BaMg₂PtAu [No. 107] by DFT-PBEsol → bulk modulus 60 GPa
NiZnGa [No. 131] by MACE-MPA-0 (machine-learned potential) → bulk modulus 98 GPa
SrMgAu₅ [No. 119] by DFT-PBEsol → bulk modulus 101 GPa
NbPd2Al3 [P4/mmm] by PET-OMat-S (machine-learned potential) → bulk modulus 146 GPa